DFT results

At the DFT (PBE) level, PdNi3GeSi3 [Pm] (remark: doubtful: it includes the strain energy of another functional's geometry) shows a formation energy per atom of -0.42 eV atom⁻¹. According to DFT (PBEsol), platinum cobalt germanide (PtCo3Ge4) [Pm] has a formation energy per atom of -0.35 eV atom⁻¹. According to rev-vdW-DF2, indium bismuth bromide (In2BiBr) [P-6m2] has a formation energy per atom of -0.24 eV atom⁻¹. At the DFT (PBEsol) level, yttrium tantalum copper silicide (YTaCu2Si4) [P4mm] shows a formation energy per atom of -0.44 eV atom⁻¹. According to PBE+D3(BJ), W2S3Te [P3m1] has a formation energy per atom of -0.69 eV atom⁻¹. At the SevenNet-0 (machine-learned potential) level, vanadium molybdenum nitride (VMoN2) [R-3m] shows a formation energy per atom of -0.66 eV atom⁻¹. According to LAK, PbSi5Ge6 [Cm] (remark: doubtful: it includes the strain energy of another functional's geometry) has a formation energy per atom of 0.13 eV atom⁻¹. At the DFT (PBE) level, ruthenium niobium oxide (RuNbO4) [Cmmm] shows a formation energy per atom of -1.80 eV atom⁻¹. At the PET-OMat-S (machine-learned potential) level, zirconium chromium nitride (Zr5CrN6) [Pmmm] shows a formation energy per atom of -1.55 eV atom⁻¹. At the DFT (PBEsol) level, In2TeS [R-3m] shows a formation energy per atom of -0.34 eV atom⁻¹. According to DFT (PBEsol), GeC [Cm] (remark: doubtful: it includes the strain energy of another functional's geometry) has a formation energy per atom of 0.71 eV atom⁻¹. At the DFT (PBEsol) level, tetragonal ReCsO4 [I41/amd] shows a formation energy per atom of -1.86 eV atom⁻¹. In the lab, ReCsO4 (Pnma) shows a formation enthalpy of -1076 kJ/mol (298 K). At the PET-OMat-S (machine-learned potential) level, a two-dimensional crystal of V2S3Se shows a formation energy per atom of -0.85 eV atom⁻¹. At the DFT (PBEsol) level, lead strontium zirconium oxide (PbSrZr2O6) [Cmmm] shows a formation energy per atom of -2.94 eV atom⁻¹. According to DFT (LDA), Al4N3P [P3m1] has a formation energy per atom of -1.34 eV atom⁻¹. According to DFT (r2SCAN), Al4PSb3 [Cm] (remark: doubtful: it includes the strain energy of another functional's geometry) has a formation energy per atom of -0.33 eV atom⁻¹.